Crystal, Space group, Functional, Remark, Result
Pm-3m VRh3(100) on R-3m YOF(0001), -, r²SCAN+rVV10, -, minimum distance across the interface d_min 1.95 Å; interface dipole 1.61 eV
Ta contact to Cd₂SeTe(001), -, r²SCAN, -, interfacial energy γ 0.328 J/m^2
TcCoGa, I4mm, r²SCAN, -, largest local moment 1.15 Bohr magnetons; magnetic polarization J 0.397 T; modulus of the electron spin polarization P(EF) 63 %; energy of the lowest non-ferromagnetic order relative to the ferromagnetic state 23 meV per magnetic atom
CaNb₂O₄(100) on top of Hg₂GeSe₄(001), -, r²SCAN+rVV10, -, work of separation W_sep 1.38 J/m^2; minimum distance across the interface d_min 2.64 Å; interface dipole -0.243 eV
monolayer Bi₂Te₃ contacted by Cr(110), -, r²SCAN+rVV10 with HSE06 band edges, "the sheet didn't stay whole; this method failed a lab check: a barrier's change between two contacts, against spectra", φBp 1.34 eV
AlF₃(101̄4) on top of cubic GeTe(110), -, r²SCAN+rVV10, -, work of separation W_sep 0.345 J/m^2; minimum distance across the interface d_min 2.54 Å; interface dipole 1.57 eV
F-43m InSb(111)A on P63/mmc WS2(0001), -, r²SCAN+rVV10, -, minimum distance across the interface d_min 3.33 Å
Ga on GaSb(001), -, r²SCAN, -, interfacial energy γ 0.523 J/m^2
Rh₃La/a-SiO₂, -, r²SCAN with HSE06 band edges, a learned potential made the glass; doubtful, φBp 5.56 eV
monolayer MoSi₂N₄ contacted by In(101), -, r²SCAN+rVV10 with HSE06 band edges, "this method failed a lab check: a barrier's change between two contacts, against spectra", φBn 0.190 eV; φBp 2.19 eV
Pa-3 RuSe2(100) on P-4m2 AlInP2(100) [zincblende (110)], -, r²SCAN+rVV10, -, work of separation W_sep 1.21 J/m^2; minimum distance across the interface d_min 2.41 Å; interface dipole -0.212 eV
NdTe(100) on top of CuInTe₂(001), -, r²SCAN+rVV10, this method failed a lab check: work of separation, work of separation W_sep 1.01 J/m^2
MoSeS/MoS₂ bilayer, -, HSE06 with r²SCAN's spin-orbit shift, -, calculated Eg(MoS₂) 2.07 eV; calculated Eg(MoSeS) 1.94 eV
YPt₃(110) on top of CaPtO₃(110), -, r²SCAN+rVV10, -, minimum distance across the interface d_min 2.14 Å; interface dipole -2.38 eV
"BaS₃(100) on top of RuAl₂(001), fit 2", -, r²SCAN+rVV10 with HSE06 band edges, -, valence band offset of BaS₃ with respect to RuAl₂ -1.46 eV; conduction band offset of BaS₃ with respect to RuAl₂ 0.395 eV
Rb₂Se₂O₇, C2/c, r²SCAN, -, bulk modulus B0 22 GPa